Nb2S3Te, nanosheet, +1.6% uniaxial strain along a shortest lattice vector, other dimensions held
functional: HSE06 hybrid DFT
average DOS within approximately ±0.2 eV of the Fermi level: 0.388 states/eV per atom
energy relative to the unstrained structure: 2.264 meV per atom
in-plane uniaxial stress (+ tensile, − compressive): 1.465 N/m

In2Ga2Bi2AsSb (C2)
functional: DFT (PBEsol)
average DOS within approximately ±0.2 eV of the Fermi level: 0.056 states/eV per atom

monoclinic Pt2Fe2V (C2/m, No. 12), +1% uniaxial strain along [010]
functional: r2SCAN meta-GGA
remark: doubtful
average DOS within approximately ±0.2 eV of the Fermi level: 0.669 states/eV per atom
spin polarization near the Fermi level: -22.70 %
maximum local spin moment: 3.007 Bohr magnetons

orthorhombic Cu2Fe3Ir3 (Cmmm, No. 65)
functional: r2SCAN meta-GGA
calculated band gap Eg: 0.00 eV

monoclinic C12H12O4 (C2/m, No. 12), at 1.5 GPa
functional: r2SCAN+D3(BJ)
lowest zone-center optical phonon frequency (negative if imaginary): 36.91 cm⁻¹

monoclinic Fe4SiGe3 (Cm, No. 8), no spin
functional: WC
remark: doubtful: it includes the strain energy of another functional's geometry
total energy with respect to the ferromagnetically initialised solution: 129.5 meV per Fe atom

YCuTe2 (P-3m1)
functional: AM05+U
bulk modulus: 58 GPa

tetragonal TiCuCdSe4 (I-4, No. 82)
functional: MACE-MPA-0 (machine-learned potential)
remark: doubtful: it relaxed to a cell whose proportions differ from the given one's by over 8%
Hill shear modulus: 8.21 GPa
E_Hill: 21.19 GPa
C11: 35.57 GPa
C12: 15.07 GPa
C13: 12.87 GPa
C33: 15.41 GPa

Au2CuPO4 (P1)
functional: HSE06 hybrid DFT
calculated min. direct gap: 1.508 eV

triclinic Pd2Si5GeP4 (P1, No. 1), -4.5% uniaxial strain along [010]
functional: DFT (PBEsol)
energy relative to the unstrained structure: 18.93 meV per atom
uniaxial tensile stress (negative in compression): -7.788 GPa

trigonal ZnCuO2 (P3m1, No. 156), +1% uniaxial strain along [1-100]
functional: r2SCAN meta-GGA
volume per atom: 11.6 Å³/atom

monoclinic Si5C2Sn3 (Cm, No. 8)
functional: r2SCAN meta-GGA
shortest Si–neighbor distance in the first coordination shell: 1.810 Å
longest Si–neighbour distance in the first coordination sphere: 2.745 Å

orthorhombic CuRu4 (Immm, No. 71)
functional: vdW-DF-cx
average DOS within approximately ±0.2 eV of the Fermi level: 1.047 states/eV per atom

stannite-type SnHgCu2Se4, -2% biaxial strain in the (001) plane
functional: r2SCAN meta-GGA
calculated band gap Eg: 0.00 eV
measured: unstrained SnHgCu2Se4 (tetragonal, I-42m): band gap = 0.17 eV

rhombohedral HgI2 (R-3m, No. 166)
functional: HISS
calculated min. direct gap: 2.237 eV
measured: HgI2 (tetragonal (red), P42/nmc): band gap = 2.1 eV (single crystal)

orthorhombic HfPb2S4 (Pbam, No. 55)
functional: r2SCAN meta-GGA
remark: doubtful
conduction-band effective mass: 0.56 mₑ